First-principles data

At the r2SCAN level, ZnO (zinc oxide) (P6_3mc) (wurtzite phase, sheared on the (0001) plane in the [1-100] direction at a fixed pressure of −2 GPa, remaining stresses relaxed, stress and strain measured from the hydrostatically loaded crystal) shows a relative volume change at 36.8% shear strain of -6.4 % and a relative volume change at 38.5% shear strain of -7.0 %.
According to r2SCAN, ZrO2 (zirconium dioxide) (P4_2/nmc) (tetragonal structure, uniaxial tension along [110], other stresses relaxed) (remark: past the first instability in r2SCAN) has a volumetric strain at a tensile strain of 20% of 16.6 %, a volumetric strain at a tensile strain of 22.5% of 19.1 %, a volumetric strain at a tensile strain of 25% of 22.0 %, a volumetric strain at a tensile strain of 27.5% of 24.8 %, a volumetric strain at a tensile strain of 30% of 28.0 % and a volumetric strain at a tensile strain of 32.5% of 31.2 %.
According to r2SCAN, TaAl3 (tantalum trialuminide) (I4/mmm) (D0₂₂, (001)[010] shear, other stress components relaxed) (remark: past the first instability in r2SCAN) has a relative volume change at 24.5% shear strain of 4.8 %, a relative volume change at 28% shear strain of 6.1 %, a relative volume change at 30% shear strain of 6.8 %, a relative volume change at 31.5% shear strain of 7.3 % and a relative volume change at 33.2% shear strain of 7.8 %.
According to r2SCAN, AuAl2 (purple plague) (Fm-3m) (C1 fluorite lattice, fully relaxed shear along [110] on the (001) plane) (remark: past the first instability in r2SCAN) has a relative volume change at 14% shear strain of -0.1 %, a relative volume change at 17.5% shear strain of 0.0 %, a relative volume change at 21% shear strain of 0.0 %, a relative volume change at 22.8% shear strain of 0.2 %, a relative volume change at 24.5% shear strain of 0.4 % and a relative volume change at 26.2% shear strain of 0.6 %.
At the r2SCAN level, an ordered alloy with Cd substituting for 1 of 16 Cu atoms in Cu (copper) (Fm-3m) (neutral Cu15Cd cell with Im-3m symmetry, [110] tension, lateral contraction and shears free to relax) shows a volumetric strain at a tensile strain of 1% of 0.3 %, a volumetric strain at a tensile strain of 2.5% of 0.7 %, a volumetric strain at a tensile strain of 5% of 1.1 %, a volumetric strain at a tensile strain of 6.2% of 1.3 %, a volumetric strain at a tensile strain of 7.5% of 1.3 % and a volumetric strain at a tensile strain of 10% of 1.2 %.
According to r2SCAN, an ordered alloy with Fe substituting for 1 of 16 Mo atoms in Mo (molybdenum) (Im-3m) (neutral Mo15Fe supercell, space group Pm-3m, uniaxial tension along [100], transverse stresses relaxed) has a volumetric strain at a tensile strain of 12.5% of 4.9 %, a volumetric strain at a tensile strain of 13.8% of 5.0 % and a volumetric strain at a tensile strain of 15% of 5.0 %.
According to r2SCAN, CoAl (cobalt aluminide) (Pm-3m) (uniaxial strain εzz, z ⊥ (100), εxx = εyy = εxy = 0) (remark: run without spin, though a magnetic state lies lower at the highest stress) has a volumetric strain at a tensile strain of 1.2% of 1.2 %, a volumetric strain at a tensile strain of 3% of 3.0 %, a volumetric strain at a tensile strain of 6% of 6.0 %, a volumetric strain at a tensile strain of 9% of 9.0 %, a volumetric strain at a tensile strain of 12% of 12.0 % and a volumetric strain at a tensile strain of 15% of 15.0 %.
At the r2SCAN level, GaN (gallium nitride) (F-43m) (pure shear stress on the (111) plane in the [1-10] direction) shows a relative volume change at 1.4% shear strain of 0.0 %, a relative volume change at 3.5% shear strain of 0.0 %, a relative volume change at 7% shear strain of -0.1 %, a relative volume change at 10.5% shear strain of -0.4 %, a relative volume change at 14% shear strain of -0.7 % and a relative volume change at 17.5% shear strain of -1.1 %.
According to r2SCAN, TiO2 (titanium dioxide) (I4_1/amd) (anatase-type lattice, resolved shear along [010] on the (001) plane, with the other five stress components relaxed) (remark: past the first instability in r2SCAN) has a relative volume change at 21% shear strain of -1.5 %, a relative volume change at 24.5% shear strain of -1.9 %, a relative volume change at 26.2% shear strain of -2.0 % and a relative volume change at 28% shear strain of -1.9 %.
According to r2SCAN, an ordered alloy with Bi substituting for 1 of 16 Ge atoms in Ge (germanium) (Fd-3m) (Ge15Bi (F-43m), uncharged cell, stretched in the [111] direction with all other strains free to relax) (remark: the structure may change to another form before the highest stress) has a volumetric strain at a tensile strain of 12.5% of 9.1 %, a volumetric strain at a tensile strain of 15% of 10.3 %, a volumetric strain at a tensile strain of 17.5% of 12.3 %, a volumetric strain at a tensile strain of 18.8% of 13.2 % and a volumetric strain at a tensile strain of 20% of 14.5 %.
According to r2SCAN, BAs (boron arsenide) (F-43m) (tensile axis ∥ [211], all other σij = 0) has a volumetric strain at a tensile strain of 15% of 12.4 %, a volumetric strain at a tensile strain of 16.2% of 13.6 %, a volumetric strain at a tensile strain of 17.5% of 14.7 %, a volumetric strain at a tensile strain of 18.1% of 15.3 %, a volumetric strain at a tensile strain of 18.8% of 15.9 % and a volumetric strain at a tensile strain of 20% of 17.2 %.
At the r2SCAN level, MoSi2 (molybdenum disilicide) (P6_222) (C40-type structure, fully relaxed shear deformation in the (11-21)[1-100] system) (remark: treated as a metal, though r2SCAN gives it a small gap) shows a relative volume change at 1.4% shear strain of 0.0 %, a relative volume change at 3.5% shear strain of 0.1 %, a relative volume change at 7% shear strain of 0.4 %, a relative volume change at 10.5% shear strain of 0.9 %, a relative volume change at 14% shear strain of 1.6 % and a relative volume change at 17.5% shear strain of 2.5 %.